Computed values

Within rev-vdW-DF2, Pt(CH3)2(CO)2 adsorbed on Si-terminated PtSi(011) (axes b < a < c) precovered with 5.7 Cl per nm² (1.58 nm² cell) (remark: the surface itself rearranges) is found to have a longest Pt-C bond length in the adsorbate of 2.10 Å and an intra-adsorbate C–O bond length of 1.15 Å.